crystal & space group & case & method & remark & electron MFP at room temperature [nm] \\
\hline
rock-salt ZrN & Fm-3m & - & DFT (PBEsol) & - & 6.098 \\
body-centered cubic vanadium & - & at 8 GPa & DFT (PBEsol) & - & 1.783 \\
B1 yttrium monosulfide & - & - & DFT (PBEsol) & - & 5.155 \\
B2 SrCd & - & +3.38% shear strain between [001] and [110] & DFT (PBEsol) & - & 7.895 \\
cubic Pt7Sb & No. 225 & - & DFT (PBEsol) & - & 2.851 \\
B2 PdCu & Pm-3m & - & DFT (PBEsol) & - & 27.39 \\
fluorite-type PtSn2 & - & - & DFT (PBEsol) & - & 13.50 \\
cubic BaLi & No. 221 & - & DFT (PBEsol) & - & 3.581 \\
rock-salt HfN & Fm-3m & at 20 GPa & DFT (PBEsol) & - & 7.527 \\
fluorite-type PtGa2 & No. 225 & - & DFT (PBEsol) & - & 7.751 \\
HfNbN2 & P-6m2 & - & DFT (PBEsol) & doubtful & 5.051 \\
L12 scandium trialuminide & - & - & DFT (PBEsol) & - & 22.21 \\
rock salt lanthanum monotelluride & - & at 1.5 GPa & r2SCAN meta-GGA & - & 5.299 \\
cubic WNbMo2 & No. 225 & on the lattice of TaNbMo2 & DFT (PBEsol) & - & 15.77 \\
hexagonal TiAgGa2 & No. 187 & - & r2SCAN meta-GGA & doubtful & 4.993 \\
AuCu3-type ScIn3 & - & - & DFT (PBEsol) & - & 8.545 \\